With RPBE//rev-vdW-DF2, we obtain for Al(CH3)ClI(a) → Al(CH3)I(a) + Cl(a) on Al3Sc(111)-Al/Sc (remark: this method puts whole depositions too far uphill) a reaction energy (each species adsorbed separately) of -0.02 eV.
Calculations on the reaction CH3S* + H* → MeSH at a full inhibitor layer of methanethiol (bound by MeSH + OH* → CH3S* + H2O; 3.3 per nm²) on amorphous HfO2 with 6.7 OH per nm² (1.19 nm² cell) with transition-state theory on ωB97M-V//r2SCAN+rVV10 (remark: r2SCAN+rVV10 missed its lab check on layers' densities and losses; an unconfirmed saddle; one patch of a glass that a learned potential made; with estimated vibrations) yield a log10 of the net rate per site in s⁻¹, ignoring competing reactions (150 °C) of -8.1, a log10 of the net rate per site in s⁻¹, ignoring competing reactions (250 °C) of -3.3, a log10 of the net rate per site in s⁻¹, ignoring competing reactions (350 °C) of -0.1 and a log10 of the net rate per site in s⁻¹, ignoring competing reactions (450 °C) of 2.3.
Calculations on Sn on Ga's site in InGaZnO4 (space group P2/m) (with its cations ordered, in its lowest form at each charge) with DFT (r2SCAN) (remark: not checked against measurements) yield a relaxation volume (charge +1, Fermi level at the valence band top) of 9.8 Å³, a relaxation volume (charge +1, Fermi level at the conduction band bottom) of 13.0 Å³, a slope of the formation energy with tensile biaxial strain in the (001) plane (charge +1, Fermi level at the valence band top) of 3 meV/% and a slope of the formation energy with tensile strain under uniaxial stress along [100] (charge +1, Fermi level at the valence band top) of -7 meV/%.
Calculations on the etch step (*N)2(*NH)Zr(NH2) + HF(g) → (*N)2(*NH)ZrF + NH3(g) (HF replacing NH2; Zr in place of the reacting Si atom; the site also has a dative bond to *NH) on (0001) surface of β-Si3N4 terminated by NH2 (6.0 nm⁻²) and NH (6.0 nm⁻²) (cell area 1.50 nm²) with r2SCAN+rVV10 (remark: this method missed its lab check on barriers; a barrierless path may exist; a higher saddle may lie on the way; the saddle covers only a later part of the step; the saddle covers only part of the step; the saddle may be that of another motion) yield a reverse barrier (from the adsorbed products) of 0.17 eV.
Calculations on a Zn atom (bonded to 4 O; 2.35 Å from the defect) at interstitial H (charge -1; as a hydroxyl; nearest metals Ga at 2.3 Å, Zn at 2.4 Å, Ga at 2.7 Å, Ga at 2.8 Å and Zn at 2.9 Å) in amorphous gallium zinc oxide with an atomic Ga:Zn ratio of 1:2 with LAK on r2SCAN geometries (remark: such values missed their lab check; a learned potential made the glass; metals trap two of the electrons, and in HSE06 such forms are almost never as stable as charge +1) yield a quadrupole coupling C_Q of ⁶⁷Zn of -17.3 MHz.
Calculations on a 4-atom Ti cluster adsorbed on Si(111) whose top Si atoms each carry one CH3 (most stable structure located, not reacted with the substrate) with DFT (PBEsol) (remark: the same calculation in r2SCAN+rVV10 missed its lab check; a much lower form may have been missed; rests on an intact structure that is metastable against reacting with the surface) yield an energy per atom relative to the bulk metal of 2.87 eV, a binding energy per atom against free atoms (positive if bound) of 2.95 eV and an energy to split into adsorbed clusters of 2 and 2 atoms of -0.06 eV.
Calculations on the asymmetric Σ3 [1-10] tilt grain boundary with (44-5)/(-2-27) boundary planes in fcc Al with LAK + Landauer transport (remark: the same calculation in r2SCAN missed its lab check) yield a specific resistance of 0.259 fΩ m², a mean electron reflection probability (incident from the (44-5) grain) of 25.2 %, a mean electron reflection probability (incident from the (-2-27) grain) of 27.8 % and a Landauer conductance per area of 1.023 ×10¹⁵ S/m².
Calculations on the H–Zr pair (neutral atoms, isolated) (lowest electronic state found, positive when Zr carries the partial positive charge) with scalar-relativistic r2SCAN yield a dipole moment (0.25 Å apart) of -0.14 D, a dipole moment (0.3 Å apart) of -0.10 D, a dipole moment (0.35 Å apart) of -0.07 D, a dipole moment (0.4 Å apart) of -0.02 D, a dipole moment (0.45 Å apart) of 0.27 D and a dipole moment (0.5 Å apart) of 0.30 D.
Calculations on the reaction La-O + H2O → La-OH + H-O of one molecule with one La-O bond in amorphous LaAlO3 (lowest found in a search over such bonds) with PBE0-D3(BJ) on r2SCAN+rVV10 geometries (remark: the same calculation in r2SCAN+rVV10 missed its lab check on reaction energies; a learned potential made the glass; the search is unsure in glasses with a metal; the attacked bond doesn't fully break) yield a reaction energy (from the free gas and the empty glass, negative if favourable) of -1.89 eV.
Calculations on a nearest-neighbor C_O–H_i pair in alpha-quartz silica (μ_tot(q = 0) = 1 μB, μ_tot(q = -1) = 0 μB) with DD-r2SCAN (remark: such barriers missed their lab check, and real ones can be far lower) yield a classical capture barrier from the configuration-coordinate curves (electron capture at charge 0) of 1.22 eV and a Marcus capture barrier (electron capture at charge 0) of 1.10 eV.
With ωB97M-V//ωB97X-D3(BJ), we obtain for gaseous Ru(CO)3(N2) (name: tricarbonyl(dinitrogen)ruthenium) (remark: not checked against measurements) a vertical ionization energy of 7.86 eV, a vertical electron affinity of 1.02 eV, an adiabatic electron affinity of 1.34 eV and an anion vertical detachment energy of 1.88 eV.
Calculations on C on Al's site in AlSb (space group F-43m) with r2SCAN+rVV10 with HSE06 band edges (remark: unreliable, as a larger cell changes the relaxation energy greatly; this method missed its lab check on levels) yield a mean phonon energy (electron capture at charge +1) of 31 meV.
With RPBE, we obtain for the asymmetric 22° (10 -9 -1 7)/(5 -11 6 7) grain boundary in hcp Ru (remark: not checked against measurements) a grain boundary energy of 1.85 J/m².
With HSE06 on r2SCAN+rVV10 geometries, we obtain for Y-doped tetragonal (P42/nmc) ZrO2 with Y on 18.8% of cation sites and compensating vacancies on 4.69% of O sites (σ = 0, single SQS configuration, Zr26Y6O61) (remark: the same calculation in r2SCAN+rVV10 missed its lab check; the polar phase is strongly distorted; a more distorted form of the stress-free polar phase is lower; nearer to cubic than to tetragonal) an energy relative to the polar Pca21 phase of -65.3 meV per formula unit.
With rev-vdW-DF2, we obtain for the reaction Al(CH3CH(CH2)CH3)(EtCp)* → Al(CH3CH(CH2)CH3)* + (EtCp)* on Al-terminated RuAl(100) (remark: this method puts whole depositions too far uphill) a reaction energy (each species adsorbed separately) of 0.40 eV.
With rev-vdW-DF2, we obtain for the dissociation step *SiFCH3 → *CH3 + *SiF on the (110) facet of Mo (remark: not checked against measurements) a reaction energy (each species adsorbed separately) of -0.79 eV.
Calculations on the In–Re pair (neutral atoms, isolated) (zero of energy at infinitely separated atoms, lowest electronic state obtained) with scalar-relativistic PBE0 (remark: not checked against measurements) yield an interaction energy (0.9 Å apart) of 443.1 eV and an interaction energy (1 Å apart) of 278.1 eV.
Calculations on the hydrolytic splitting of the B(OH)F-OSi(OH)3 cluster (borosilicate glass model) at its B-O linkage by H3O⁺ in acidic aqueous solution (3 extra explicit H2O, [etchant] = 1 M, associative pathway) with B3LYP-D4/C-PCM (remark: this method missed its lab check; probably too high, as the hydronium must stay beside the bond) yield a Gibbs energy rise at 25 °C (between the two points that set ωB97M-V's barrier) of 51.1 kJ/mol.
Calculations on the Σ25(430) STGB (rotation axis [001]) in face-centered cubic Ag with DFT (PBEsol) (remark: not checked against measurements; may depend on the cell's size) yield a work of separation of 1.98 J/m².
Calculations on polar orthorhombic (space group No. 29, Pca2_1) HfO2 containing V on 12.5% of cation sites and compensating cation-site vacancies on 3.12% of cation sites (fully relaxed, one Hf27V4O64 special quasirandom structure (SQS), single-domain, x_1 along the long axis and x_3 along P, with P referenced to fluorite) with DFT-LDA (remark: not checked against measurements) yield an elastic constant C44 of 73 GPa, an elastic constant C55 of 56 GPa and an elastic constant C66 of 99 GPa.
Calculations on interstitial Cl in non-crystalline In-Ga oxide of metal ratio In:Ga = 1:5 (where at charge -1 it settles as chloride, Cl forming a 2.55 Å bond to In and a 2.65 Å bond to Ga, Fermi level at the bottom of the conduction band, ½Cl2 as the reference state) with DD-PBE0 (remark: a learned potential made the glass; not checked against measurements; one site in one model) yield a formation energy (charge -1) of -1.05 eV.
With ωB97M-V//ωB97X-D3(BJ), we obtain for the gas-phase reaction Pd(PF3)⁻ → Pd⁻ + PF3 (remark: not checked against measurements) a dissociation energy at 0 K of 2.02 eV.
Calculations on (La, Li) co-doped SrTiO3 perovskite (1 La and 1 Li on Sr sites per 4 f.u.) (stress-free monoclinic cell (Cm), most stable ordering examined, a ≤ b ≤ c in pseudocubic notation, constant-strain values for one domain at 0 K) with DFT (PBEsol) (remark: the same calculation in r2SCAN+rVV10 missed its lab check; the cell is polar, so this may be a frozen ferroelectric's response; omits the quantum motion that keeps real SrTiO3 non-polar) yield a lowest principal static permittivity of 35.0, a middle principal static permittivity of 58.7 and a highest principal static permittivity of 89.4.
Calculations on a nearest-neighbor Mn_Ga–V_Ga pair in wurtzite gallium nitride (μ_tot(q = +1) = 4 μB, μ_tot(q = 0) = 5 μB) with DD-r2SCAN (remark: the spin is unsure; such barriers missed their lab check, and real ones can be far lower) yield a Marcus capture barrier (electron capture at charge +1) of 1.20 eV and a Marcus capture barrier (hole capture at charge 0) of 0.05 eV.
Calculations on the reaction Mg(C2H5)* + Cl* + C2H6(g) → Mg(C2H5)2* + HCl(g) at a top Mg atom (originally bonded to 5 Cl) on MgCl2(10-14) (1.56 nm² supercell) with r2SCAN+rVV10 (remark: not checked against measurements) yield a reaction energy of the ligand's uptake of 2.98 eV.
With B2GP-PLYP-D3(BJ)//ωB97X-D3(BJ), we obtain for gaseous IrO2I2 (name: diiododioxoiridium) (remark: not checked against measurements; probably a little low, as the bonds to iodine come out too short) an anion vertical detachment energy of 4.68 eV.
Calculations on the aqueous cleavage of the Si-Si bond of SiF-Si across the dimer of a nine-atom cage cut from Si(100) and capped with H (a cluster model of silicon) by F⁻ (3 additional explicit water molecules, 1 M etchant, associative pathway, not the lowest path found) with PBE0-D3(BJ)/SMD//B3LYP-D4 (remark: this method missed its lab check; rough, as a constrained structure stands in for a saddle) yield a Gibbs energy barrier at 25 °C (largest rise from the reactants or any minimum reached first) of 53.9 kJ/mol.
With optB88-vdW//rev-vdW-DF2, we obtain for SiCl3I adsorbate on the silicon-terminated (112) face of tetragonal-phase MoSi2 (remark: the same calculation in rev-vdW-DF2 missed its lab check on binding energies) a harmonic free energy of adsorption at 10 Pa (200 °C) of 0.65 eV, a harmonic free energy of adsorption at 10 Pa (300 °C) of 0.90 eV and a harmonic free energy of adsorption at 10 Pa (400 °C) of 1.15 eV.
Calculations on CH3N(CH3)CH2C(CH3)O(ads) → CH3N(CH3)CH2C(CH2)O(ads) + H(ads) on Ni-terminated δ-Ni2Si(100) (axes b < a < c) with rev-vdW-DF2 (remark: this method missed its lab check) yield an activation barrier from the adsorbed reactant of 0.42 eV and an energy of the transition state relative to the gas-phase reactant of -1.60 eV.
Calculations on the loss of one H atom from adsorbed CH3CHC(O)CHCHCHC to the Ir(111) surface, leaving CH3CHC(O)CCHCHC* and H* with r2SCAN+rVV10//rev-vdW-DF2 (remark: the same calculation in rev-vdW-DF2 missed its lab check) yield an activation barrier from the adsorbed reactant of 0.90 eV.
Calculations on SiF2I2* on Si-terminated NbSi2(10-12) with detailed balance with unit sticking on rev-vdW-DF2 (remark: this method missed its lab check on binding energies) yield a log10 of the desorption rate constant in s⁻¹ (200 °C) of 11.7, a log10 of the desorption rate constant in s⁻¹ (300 °C) of 12.6 and a log10 of the desorption rate constant in s⁻¹ (400 °C) of 13.1.
Calculations on an O vacancy binding two H atoms in amorphous Ga-Zn-O (Ga:Zn = 1:5) (E_F − E_CBM = 0, vs. ½O2 and ½H2) with HSE06 (relaxed in HSE06) (remark: a learned potential made the glass; not checked against measurements) yield a standard deviation over sites of the formation energy (charge +2) of 0.35 eV and a standard deviation over sites of the formation energy (charge 0) of 0.63 eV.